Simulation summary

When TiTaRu4Al2 (P4/mmm) is calculated with PBEsol, the lowest optical-branch frequency at the BZ center (negative for an imaginary mode) is 135.3 cm^-1, the ab-plane electron-phonon resistivity at 300 K is 19.23 μΩ-cm, the 300 K lattice-scattering resistivity along c is 19.54 μΩ-cm, the λ_ep is 0.269 and the electron mean free path at 300 K is 7.581 nm.

When LaPd (Cmcm) is calculated with PBEsol, the lowest optical-branch frequency at the BZ center (negative for an imaginary mode) is 67.94 cm^-1.

When ZrMo4VN6 (R3) is calculated with PBEsol, the lowest optical-branch frequency at the BZ center (negative for an imaginary mode) is 165.8 cm^-1, the ab-plane electron-phonon resistivity at 300 K is 26.71 μΩ-cm, the 300 K lattice-scattering resistivity along c is 316.7 μΩ-cm, the λ_ep is 0.552 and the electron mean free path at 300 K is 3.592 nm.

When CsTlK2I4 (P2/m) is calculated with PBEsol, the lowest optical-branch frequency at the BZ center (negative for an imaginary mode) is 20.97 cm^-1, the average electronic part of the relative permittivity is 3.485 and the mean long-wavelength refractive index is 1.867.

When V3Cr (P4/mmm) (on the lattice of Ta3Cr) is calculated with PBEsol, the lowest optical-branch frequency at the BZ center (negative for an imaginary mode) is 106.6 cm^-1.

When Mg2KInS4 (I-42m) is calculated with MACE-MPA-0 (machine-learned potential), the lowest optical-branch frequency at the BZ center (negative for an imaginary mode) is 83.25 cm^-1.

We ran r²SCAN on Zn5SSe4 (I-4) and found that its lowest optical-branch frequency at the BZ center (negative for an imaginary mode) is 79.83 cm^-1, its isotropic average of the lattice thermal conductivity tensor at 300 K is 15.98 W/mK, its κ_L perpendicular to c at 300 K is 16.09 W/mK, its c-axis phonon thermal conductivity κ_ph at T = 300 K is 15.75 W/mK and its lattice thermal conductivity (κ_xx + κ_yy + κ_zz)/3 at 300 K with one isotope per element is 16.63 W/mK.

When SrPd2SiSb (I4mm) is calculated with SevenNet-0 (machine-learned potential), the lowest optical-branch frequency at the BZ center (negative for an imaginary mode) is 19.29 cm^-1.

We ran r²SCAN on LuPtP (P-6m2) and found that its lowest optical-branch frequency at the BZ center (negative for an imaginary mode) is 48.23 cm^-1.

We ran r²SCAN on Ti2InN (R-3m) (lattice fixed to that of Hf2InN) and found that its lowest optical-branch frequency at the BZ center (negative for an imaginary mode) is 68.97 cm^-1.

We ran PBEsol on Co2Ni3Ag (P4/mmm) ((001)-plane biaxial strain: +0.75%) and found that its lowest optical-branch frequency at the BZ center (negative for an imaginary mode) is 91.19 cm^-1.

When BiSb3STe5 (Pm) (+2.4% uniaxial strain along [001], other dimensions held) is calculated with rVV10 (remark: doubtful: differences from other cells or methods may come from unequal k-meshes, smearings or other settings), the lowest optical-branch frequency at the BZ center (negative for an imaginary mode) is 30.67 cm^-1.